Within RPBE//r2SCAN+rVV10, the reaction Hf(PEt3)* + PEt3(g) → Hf(PEt3)2* at a top Hf atom (originally bonded to 4 O and 3 Cl) on surface-chlorinated monoclinic HfO2(-111) (Cl coverage: 9.2 atoms/nm²) (surface area of 1.31 nm² per cell) (remark: not checked against measurements; a state may be metastable; crowded by its periodic images; includes the strain of a crowded layer; may include a rearrangement of the surface) is found to have a reaction energy ΔE for taking up the ligand of -0.10 eV.
Within ωB97M-V//r2SCAN+rVV10, the reaction Ga(OCH3)* + F* + Si(CH3)3(OCH3)(g) → Ga(OCH3)2* + SiF(CH3)3(g) at a top Ga atom (originally bonded to 3 F and 2 O) on β-Ga2O3(010) slab with a fluorinated surface holding 11.6 F per nm² (surface area of 1.37 nm² per cell) (remark: not checked against measurements; the surface is metastable, as it has a lower form) is found to have a reaction energy ΔE for taking up the ligand of -0.63 eV.
Within rev-vdW-DF2//r2SCAN+rVV10, the reaction AlBr2* + F* + HBr(g) → AlBr3* + HF(g) at a top Al atom (originally bonded to 2 O and 2 F) on am-Al2O3 with 7.2 F per nm² of surface (surface area of 1.11 nm² per cell) (remark: not checked against measurements; a state may be metastable; one patch of a glass that a learned potential made; the surface is metastable, as it has a lower form) is found to have a reaction energy ΔE for taking up the ligand of 1.52 eV.
Within r2SCAN+rVV10, the reaction Hf(NMe2)2* + F* + HNMe2(g) → Hf(NMe2)3* + HF(g) at a top Hf atom (originally bonded to already come out onto the surface, 6.3 Å from its site, and has 6 F) on surface-fluorinated monoclinic HfO2(-111) (F coverage: 18.3 atoms/nm²) (restructured surface, 1.31 nm² supercell) (remark: not checked against measurements; the surface has many rebuilt forms, and lower ones may exist; the surface is metastable, as it has a lower form) is found to have a reaction energy ΔE for taking up the ligand of 1.12 eV.